Simulation summary

Al on Si's site next to B on Si's site in 4H-SiC (P63mc) (in its lowest form at each charge) was studied in DD-r2SCAN (remark: not checked against measurements), where its minimum principal component of the elastic dipole tensor, charge state -1, Fermi level at the valence band maximum (positive for expansion) equals -2.6 eV, its elastic dipole P_mid (intermediate eigenvalue, positive for outward expansion of the crystal), charge -1, EF = VBM equals -0.8 eV and its P1 in the -1 charge state for EF = Ev (elastic dipole principal values ordered P1 ≥ P2 ≥ P3, positive for dilatation of the crystal) equals 5.2 eV.

Within HSEsol, germanium replacing aluminum adjacent to magnesium replacing aluminum (Ge_{Al}–Mg_{Al}) in w-AlN (most favourable atomic arrangement for each defect charge) (remark: the pair may not be bound; not checked against measurements) is found to have a minimum principal component of the elastic dipole tensor, charge state -2, Fermi level at the valence band maximum (positive for expansion) of 12.3 eV, an elastic dipole P_mid (intermediate eigenvalue, positive for outward expansion of the crystal), charge -2, EF = VBM of 22.3 eV and a P1 in the -2 charge state for EF = Ev (elastic dipole principal values ordered P1 ≥ P2 ≥ P3, positive for dilatation of the crystal) of 22.9 eV.